Computed values

At the GGA-PBEsol level, RbF2 (I4/mmm) shows a density of states within about 0.2 eV of the Fermi energy of 1.258 states/eV per atom and an average band velocity magnitude at E_F of 1.487 10⁵ m/s.
At the GGA-PBEsol level, GaAl5N4P2 (P3m1) (at 4.5 GPa) shows an average volume per atom of 12.9 Å^3/atom.
At the MACE-MPA-0 (machine-learned potential) level, Ta6O (C2/m) (under 5 GPa pressure) shows an average volume per atom of 16.4 Å^3/atom.
At the LDA level, AgHS (Aem2) (remark: doubtful: it relaxed to a cell whose proportions differ from the given one's by over 8%) shows a lowest zone-center optical phonon frequency (negative if imaginary) of 53.67 1/cm.
According to HSE03+SOC, Sn3HfO8 (C2/m) (in the Sn3GeO8 lattice) has a calculated band gap of 4.43 eV.
According to GGA-PBEsol, iron(II,III) sulfide (Fd-3m) (under 5 GPa pressure) (remark: doubtful; without LO-TO splitting) has a highest phonon wavenumber at q = 0 (without LO–TO splitting) of 470 1/cm.
According to r²SCAN, cubic AuCaBi (remark: without LO-TO splitting) has a highest phonon wavenumber at q = 0 (without LO–TO splitting) of 176 1/cm.
At the r²SCAN level, Rb3TeF (Pm-3m) ((001) biaxial strain, ε = +3%) (remark: without LO-TO splitting) shows a highest phonon wavenumber at q = 0 (without LO–TO splitting) of 207 1/cm.
At the PET-MAD-S 1.6 (machine-learned potential) level, CuAgCl2 (P-4m2) shows a lowest zone-center optical phonon frequency (negative if imaginary) of 21.71 1/cm.
At the GGA-PBEsol level, bismuth oxide (R-3c) (remark: without LO-TO splitting) shows a highest phonon wavenumber at q = 0 (without LO–TO splitting) of 510 1/cm.
According to HSE06, Cu2PtAl3 (Cmmm) has an average volume per atom of 13.8 Å^3/atom.
According to GGA-PBEsol, Li2O (Fm-3m) (+2.4% biaxial strain in the (110) plane, other dimensions held) has a calculated E_g (direct) of 4.950 eV.
At the optB86b-vdW level, NiAs-type scandium monotelluride (+1.5% [11-20] uniaxial strain) shows a density of states within about 0.2 eV of the Fermi energy of 0.877 states/eV per atom.
According to GGA-PBEsol, Co3Ni (Pm-3m) (under 6 GPa pressure) has a density of states within about 0.2 eV of the Fermi energy of 1.064 states/eV per atom, a spin polarisation of the electronic states near the Fermi level of -71.66 % and a maximum atom-resolved spin moment of 1.629 μB.
At the HSE06 level, HfRuNiZn (Pmmm) shows a calculated band gap of 0.00 eV.
At the r²SCAN level, NaHgSb (P4/nmm) shows a density of states within about 0.2 eV of the Fermi energy of 0.231 states/eV per atom.
At the r²SCAN+rVV10 level, PbBrI (P21/m) ((100) biaxial strain, ε = -2%) shows an average volume per atom of 38.8 Å^3/atom.
At the GGA-PBEsol level, HfZrSnC (P-3m1) (remark: doubtful) shows a basal-plane ρ_e-ph at 300 K of 14.30 micro-ohm cm, an electron-phonon coupling strength λ of 0.414 and an electron MFP at 300 K of 9.549 nm.
At the GFN1-xTB (tight binding) level, titanium dioxide (Pna21) (+1% [010] uniaxial strain) shows a strain energy of 0.220 meV atom⁻¹ and a σ (uniaxial, tension positive) of 0.339 GPa.
At the r²SCAN level, Ti3GaC (Cmcm) (-0.8% [001] uniaxial strain) shows a calculated band gap of 0.00 eV.
According to optPBE-vdW, TaRhPtPd (I-4m2) has a calculated band gap of 0.00 eV.
According to MACE-MPA-0 (machine-learned potential), LuNiZn4 (P-6m2) has a second-order elastic constant C44 of 50.18 GPa, a Poisson's ratio (Hill) of 0.261, a polycrystalline longitudinal sound velocity of 4.305 km s⁻¹, a polycrystalline transverse sound velocity of 2.449 km s⁻¹ and a Θ_D (elastic) of 324.7 K.
At the AM05 level, indium antimonide (Cmcm) ((010) biaxial strain, ε = +3.6%) shows a density of states within about 0.4 eV of the Fermi energy of 0.455 states/eV per atom.
According to TM, BaCu2O2 (I41/amd) (under 6 GPa pressure) has a calculated E_g (direct) of 1.522 eV.
According to GGA-PBEsol, LaSeO (I4/mmm) has an effective mass of electrons of 0.45 m₀.
According to HSE06, Ni3In (Pm-3m) has a density of states within about 0.2 eV of the Fermi energy of 0.331 states/eV per atom, a spin polarisation of the electronic states near the Fermi level of 1.86 % and a maximum atom-resolved spin moment of 0.568 μB.
According to r²SCAN, IrCu2Al3 (Cmmm) has an electron-phonon coupling strength λ of 0.311 and an electron MFP at 300 K of 14.94 nm.
According to GGA-PBEsol, Hf3Cu2 (I4/mmm) (under 4 GPa pressure) has a density of states within about 0.2 eV of the Fermi energy of 0.703 states/eV per atom.
At the r²SCAN level, CdMnCr4Se8 (F-43m) (on the lattice of MgMnCr4Se8) shows a lowest zone-center optical phonon frequency (negative if imaginary) of 82.45 1/cm.
According to HSE06, Ag2LiSbTe4 (I-42m) has a calculated E_g (direct) of 0.800 eV and a harmonic mean of the directional hole effective masses of 0.242 m₀.
According to HSE06, Cd5Hg2S6Se (Imm2) has a calculated E_g (direct) of 1.175 eV.
According to HSE06, La2W4SiGe3C2 (I4mm) (+0.8% [110] uniaxial strain) has a density of states within about 0.4 eV of the Fermi energy of 0.297 states/eV per atom, a strain energy of 1.338 meV atom⁻¹ and a σ (uniaxial, tension positive) of 3.147 GPa.